| Crystal | Symmetry | System | Functional | Remark | Result | expt. |
|---|---|---|---|---|---|---|
| Zr2TaC3 | P-3m1 | (10-10) surface, 5.6 Å film | PBEsol | - | WF 3.56 eV | - |
| B2 ruthenium monoaluminide | #221 | (110) surface plane, 12.6 Å film | PBEsol | - | density of electronic states g(E) within roughly 0.2 eV on either side of the Fermi level 0.930 states/eV per atom | - |
| NbTiZrN3 | #44 | - | PBEsol | - | E_f -1.66 eV per atom | - |
| ZrHfSr2O6 | #87 | (100) surface plane, 11.6 Å film | MACE-MPA-0+D3(BJ) (machine-learned potential) | - | surface energy 1.42 J/m² | - |
| 2H-tin(IV) sulfide | #164 | 2D sheet, 1 layer | PBE+D3(BJ) | - | cleavage energy Ecl 0.32 J/m² | - |
| Ti3WSi4 | #25 | titanium-site scandium (site 1 of 3), 1 in 12 | r²SCAN+rVV10 | doubtful: it includes the strain energy of another functional's geometry | substitutional energy 0.51 eV | - |
| AlGaPSb | #160 | neutral antisite antimony on the aluminum sublattice, 28-atom cell | PBEsol | - | mean radial shift ⟨Δr⟩ of the defect's first neighbours (negative if inward) 0.282 Å; max. displacement of host atoms 0.830 Å | - |
| RuOCl2 | #71 | 2D sheet, 1 layer | LDA | - | WF 5.90 eV | - |
| AlPdHf | #216 | palladium-site silver, 12.5% Ag | PW91 | doubtful | density of electronic states g(E) within roughly 0.4 eV on either side of the Fermi level 1.028 states/eV per atom | - |
| AlBN2 | P3m1 | (11-20) surface, 4.3 Å film | PBE0@PBE | - | valence band maximum below the vacuum level 6.23 eV | - |
| molybdenum(IV) sulfide | - | neutral antisite sulfur on the molybdenum sublattice in a sheet, under +1.5% of biaxial strain in its plane, 36-atom cell | PW91 | - | electron affinity 5.01 eV | - |
| Ga2AsCl | #31 | - | LDA | doubtful | density of electronic states g(E) within roughly 0.2 eV on either side of the Fermi level 0.055 states/eV per atom | - |
| Bi2ZnO6 | #136 | (001) surface plane, 19.9 Å film | WC | - | WF 6.67 eV | - |
| zircon-type LuPO4 | I41/amd | Ti substituting for Lu, 1 in 6 | PBEsol | - | total magnetic moment per cell 0.999 μB; highest spin moment of any atom 0.893 μB | - |
| Al2SeS | #160 | 2D sheet, 4 layers | PBE+D3(BJ) | doubtful | valence band maximum below the vacuum level 5.52 eV | - |
| O1-cobalt(IV) oxide | - | 2D sheet, 3 layers | r²SCAN+D3(BJ) | - | cleavage energy Ecl 0.38 J/m² | - |
| Sn2AuPt | #164 | (11-20) surface plane, 4.3 Å film | PBE | - | WF 4.13 eV | - |
| copper antimony disulphide | #62 | sulfur-site phosphorus (3-fold site), 1 in 16 | PBEsol | doubtful: the moment doesn't fit the electron count, so bands are partly filled on this k-mesh | total magnetic moment per cell 0.531 μB; highest spin moment of any atom 0.049 μB | - |
| Sn2TiO6 | #5 | - | MACE-MPA-0 (machine-learned potential) | - | E_f -2.17 eV per atom | - |
| Mg2PBr | #160 | (11-20) surface plane, 12.7 Å film | PBE | - | electron affinity 4.11 eV | - |
| GaAlNAs | P3m1 | (11-20) surface, 3.5 Å film | PBEsol | - | electron affinity 3.21 eV | - |
| ZB indium(III) phosphide | - | (110) surface plane, 16.9 Å film | GLLB-SC | - | calculated VBM–CBM gap 1.78 eV | bulk InP (F-43m): band gap 1.41 eV |
| CuAgAs2S2 | #31 | (100) surface plane, 3.8 Å film | PBEsol | - | mean NN distance 2.252 Å; z_max − z_min of the slab's atomic positions 2.505 Å; smallest interatomic separation 2.181 Å | - |
| Al2AsP | P-4m2 | Se substituting for P, 1 in 8 | PBE | - | unit-cell edge length a 3.984 Å; length of lattice vector c 5.624 Å; average distance from the dopant site to its 4 nearest neighbors 2.565 Å; atomic volume change ΔΩ/Ω0 0.463 % | - |